DFT results

We ran AM05 on Rb2CsNbSe4 (I-42m, #121) and found that its average high-frequency dielectric constant is 3.354, its direction-averaged n(0) is 1.831 and its optical birefringence (extraordinary minus ordinary) is -0.059.
We ran DFT-r2SCAN on TaIrSi (F-43m, #216) and found that its lattice constant a is 5.921 Å, its density ρ is 12.84 g/cm³, its mean distance to the closest neighbouring atom is 2.564 Å, its minimum first-shell distance around Ta is 2.564 Å and its longest center-to-vertex distance in the Ta coordination polyhedron is 2.564 Å.
We ran DFT-r2SCAN on CuSbN2 (I-42d, #122) (remark: without LO-TO splitting) and found that its highest optical phonon frequency at Γ is 637 cm^-1.
When A15 Cr3Si (-3% biaxial strain in the (111) plane, other dimensions held) is calculated with r2SCAN+rVV10, the theoretical band gap is 0.00 eV. Measurements on unstrained Cr3Si (A15, Pm-3n) find a band gap of 0 eV (metallic, no gap).
We ran PBEsol+DMFT on Ti2MoAl (Fm-3m, #225) and found that its largest lasting magnetic moment of any d shell in the paramagnetic regime is 0.123 μ_B, its highest instantaneous on-site magnetic moment of the d electrons is 1.665 μ_B and its mass enhancement m*/m is 1.148.
We ran DFT-r2SCAN on ZrHfNbN3 (P3m1, #156) (remark: without LO-TO splitting) and found that its highest optical phonon frequency at Γ is 535 cm^-1.
When W2RuAg (Cmmm, #65) is calculated with HISS, the electronic density of states near the Fermi level (within about 0.2 eV) is 0.395 states/eV per atom.
We ran DFT-HSE06 on Sr3La3AlGa2Si3 (C2, #5) and found that its theoretical band gap is 0.00 eV.
When Sc4C2SSe (P-6m2, #187) is calculated with DFT-PBEsol, the electronic density of states near the Fermi level (within about 0.2 eV) is 0.106 states/eV per atom, the Voigt–Reuss–Hill shear modulus is 92.25 GPa, the VRH-averaged elastic modulus E is 223.7 GPa, the elastic stiffness constant C11 is 244.4 GPa, the elastic stiffness constant C12 is 70.78 GPa and the elastic stiffness constant C13 is 68.19 GPa.
When SrIrIn2 (Cmcm, #63) is calculated with DFT-r2SCAN, the ΔH_f is -0.52 eV per atom.
We ran r2SCAN+D3(BJ)-ATM on Sr2AlAsO6 (Fm-3m, #225) (+2% uniaxial strain along [111], other dimensions held) and found that its lowest q = 0 optical phonon frequency ν_opt (minus sign if imaginary) is 116.8 cm^-1, its average high-frequency dielectric constant is 3.828 and its direction-averaged n(0) is 1.956.
When YSc2In3S6 (C2/m) is calculated with DFT-r2SCAN, the average volume per atom is 23.7 Å^3/atom.
We ran SevenNet-l3i5 (machine-learned potential) on Sr2PtO4 (Cmmm) and found that its lowest q = 0 optical phonon frequency ν_opt (minus sign if imaginary) is 92.24 cm^-1.
When LiNbS3 (R3c, #161) is calculated with MACE-MPA-0 (machine-learned potential) (remark: doubtful: the cell is unstable against strain in DFT), the elastic stiffness constant C11 is 52.14 GPa, the elastic stiffness constant C12 is 35.97 GPa, the elastic stiffness constant C13 is 23.76 GPa, the elastic stiffness constant C33 is 80.62 GPa and the elastic stiffness constant C44 is -15.25 GPa.
When MnAlSn (I4mm, #107) is calculated with DFT (LDA), the average volume per atom is 14.6 Å^3/atom.
We ran OFR2 on W2IrRu (Cmmm, #65) and found that its average volume per atom is 14.7 Å^3/atom.